According to rVV10, TaNbPt2S6Se2 (Cm) has an electronic density of states near the Fermi level (within about 0.4 eV) of 0.423 states/eV per atom. At the PBEsol level, Ba2SrY4O9 (R3) shows a stiffness matrix element C44 of 36.59 GPa, a highest Γ-point phonon frequency of the simulation cell of 632.3 cm^-1, a ΔE_mix vs. R3 Sr3Y4O9 and R3 Ba3Y4O9 of 10.20 meV per atom, a Poisson's ratio (Voigt–Reuss–Hill average) of 0.315, a longitudinal acoustic velocity (polycrystalline average) of 5.700 km/s and a S-wave velocity of the polycrystalline material of 2.960 km/s.